| Compound | Space group | Case | Theory | Result |
|---|---|---|---|---|
| RhGaSb | No. 216 | Si incorporated on the Sb sublattice (Si(Sb)), 1/8 substitution | r2SCAN | lattice constant a 6.088 Å; mean distance from the doped site to its 4 nearest neighbours 2.477 Å; change in volume per atom -1.835 % |
| Ta2Nb3VC3 | No. 156 | neutral vanadium-site vacancy (v(V)), calculated in a cell of 36 atoms | PBEsol | density of states within about 0.4 eV of the Fermi level 0.523 states/eV per atom |